Calculated properties

Q: What does PBEsol on HSE06 geometries give for osmium substituting for titanium in rutile TiO$_2$ (space group P4$_2$/mnm) (charge +3, spin 1/2, about D2h symmetry, nucleus: Ti with 6 O at 1.91 to 2.09 Å, 3.64 Å from the atom with the most spin, mean of 4 alike) (remark: hardly checked against measurements for such a metal)?
A: The A$_{iso}$(⁴⁷Ti) is -3.56 MHz and the dipolar hyperfine constant T for ⁴⁷Ti (A∥ = a$_{iso}$ + 2T) is -0.45 MHz.

Q: What does r²SCAN on HSE06 geometries give for titanium substituting for silicon adjacent to magnesium substituting for silicon in 4H-SiC (space group P6$_3$mc) (4H polytype, charge -1, spin 1/2, on the quasi-cubic site of Si and the quasi-cubic site of Si, about C1 symmetry, nucleus: Ti with 4 C at 1.92 to 2.03 Å, part of the defect, 4.97 Å from the atom with the most spin) (remark: transition-metal guests' couplings missed their lab check; much of the isotropic part may be the PAW potential's error; the orbital term is left out, and may be large; in a test radical the isotropic part was over 25% off the all-electron value)?
A: The A$_{iso}$(⁴⁷Ti) is 0.96 MHz.

Q: What does PBEsol on HSE06 geometries give for titanium substituting for hafnium in HfO$_2$ (space group Pca2$_1$) (charge -1, spin 1/2, about C1 symmetry, nucleus: Ti with 7 O at 2.03 to 2.39 Å, part of the defect and with the most spin) (remark: transition-metal guests' couplings missed their lab check; much of the isotropic part may be the PAW potential's error; the electron may be partly the host's own; the orbital term is left out, and may be large)?
A: The A$_{iso}$(⁴⁷Ti) is 34.3 MHz.

Q: What does PBEsol on HSE06 geometries give for technetium substituting for titanium in tetragonal TiSrO$_3$ (charge +1, spin 1, about C1 symmetry, nucleus: Ti with 6 O at 1.89 to 2.01 Å, 3.91 Å from the atom with the most spin) (remark: hardly checked against measurements for such a metal; some of the distortion may be the host's own)?
A: The A$_{iso}$(⁴⁷Ti) is 1.43 MHz and the dipolar hyperfine constant T for ⁴⁷Ti (A∥ = a$_{iso}$ + 2T) is -0.17 MHz.

Q: What does DD-PBE0 on HSE06 geometries give for a hydrogen interstitial defect adjacent to titanium substituting for hafnium in ZrHfO$_4$ (space group Pc) (polar orthorhombic phase, Hf and Zr in alternate (001) planes, charge -2, spin 1/2, about C1 symmetry, nucleus: Ti with 7 O at 2.05 to 2.51 Å, part of the defect and with the most spin) (remark: transition-metal guests' couplings missed their lab check; much of the isotropic part may be the PAW potential's error; the orbital term is left out, and may be large)?
A: The A$_{iso}$(⁴⁷Ti) is 44.9 MHz.

Task: estimate the DFT-HSE06 result for titanium substituting for aluminum adjacent to carbon substituting for nitrogen in wurtzite AlN (charge +1, spin 1/2, about C3v symmetry, nucleus: Ti with 3 N at 1.92 Å and 1 C at 1.97 Å, part of the defect, 1.97 Å from the atom with the most spin) (remark: transition-metal guests' couplings missed their lab check; much of the isotropic part may be the PAW potential's error; the orbital term is left out, and may be large).
Answer: A$_{iso}$(⁴⁷Ti) -95.9 MHz

Q: What does r²SCAN on HSE06 geometries give for Ti on Y's site in cubic Y2O3 (space group Ia-3) (charge +2, spin 1/2, on the Y site with 6 O at a mean 2.28 Å, about C1 symmetry, nucleus: Ti with 5 O at 1.85 to 2.13 Å, part of the defect, 2.93 Å from the atom with the most spin) (remark: transition-metal guests' couplings missed their lab check; in a test radical the isotropic part was over 25% off the all-electron value)?
A: The A$_{iso}$(⁴⁷Ti) is 1.90 MHz and the dipolar hyperfine constant T for ⁴⁷Ti (A∥ = a$_{iso}$ + 2T) is 0.17 MHz.

Task: estimate the DD-PBE0 on HSE06 geometries result for the oxygen vacancy adjacent to titanium substituting for magnesium in periclase (MgO) (charge +1, spin 1/2, about C2v symmetry, nucleus: Ti with 5 O at 2.01 to 2.13 Å, part of the defect and with the most spin) (remark: transition-metal guests' couplings missed their lab check; much of the isotropic part may be the PAW potential's error; the orbital term is left out, and may be large).
Answer: A$_{iso}$(⁴⁷Ti) 33.2 MHz

Task: estimate the DFT-HSE06 result for titanium substituting for gallium adjacent to fluorine substituting for oxygen in monoclinic Ga$_2$O$_3$ (charge +1, spin 1/2, on the O site with 3 Ga at a mean 1.91 Å and the Ga site with 6 O at a mean 2.00 Å, about C1 symmetry, nucleus: Ti with 5 O at 1.95 to 2.14 Å and 1 F at 2.14 Å, part of the defect and with the most spin) (remark: transition-metal guests' couplings missed their lab check; much of the isotropic part may be the PAW potential's error; the orbital term is left out, and may be large).
Answer: A$_{iso}$(⁴⁷Ti) 45.5 MHz